First-principles data

DFT (r2SCAN) predicts that Ba2PtSi (Amm2) has an average DOS within approximately ±0.2 eV of the Fermi level of 0.493 states/eV per atom.